Computed values

Al5NiWTa in Pmm2 by SCAN (remark: doubtful: it includes the strain energy of another functional's geometry) -> E_f -0.27 eV/atom
NiPt2Ru3 in C2/m by DFT-r2SCAN -> computed energy gap 0.00 eV
yttrium oxybromide in R-3m, same cell size and shape as YOCl by DD-r²SCANH -> computed energy gap 5.87 eV
BaRh3Cu2 in P6/mmm by DFT-PBEsol -> compression modulus 138 GPa
Li2HAsS4 in P1 by GAM -> reciprocal of the direction-averaged inverse hole effective mass 1.730 m0
Al2PdIr2MnTi2 in P-4m2, (001)-plane biaxial strain: +2.4% by TM -> electronic density of states near the Fermi level (within about 0.2 eV) 0.350 states/eV per atom
CsKLiSb in P21/m, on the lattice of CsRbLiSb by DFT-PBEsol -> mean NN distance 3.208 angstrom, mean bond length between the K site and its 14 nearest neighbours 4.064 angstrom
Pb2VTiS8 in P-3m1 by r²SCAN+D3(BJ) -> electronic density of states near the Fermi level (within about 0.4 eV) 0.315 states/eV per atom, spin polarisation in the vicinity of the Fermi level 65.11 %, largest atomic spin magnetic moment 1.448 μB